First-principles data

| Formula | System | Theory | Remark | Quadrupole coupling C_Q of ¹⁷O [MHz] |
|---|---|---|---|---|
| amorphous InGaZnO4 with a low mass density of 4.75 g cm⁻³ | O atom (bonded to 2 In and 1 Zn; 3.71 Å from the defect) at interstitial H (charge +1; as a hydroxyl; nearest metals Ga at 2.5 Å, In at 2.8 Å, In at 2.9 Å, In at 3.0 Å and In at 3.0 Å) | HSE06 on r2SCAN geometries | such values missed their lab check; a learned potential made the glass; includes a lasting rearrangement of the glass; the sign means little, as η is near 1 | -3.89 |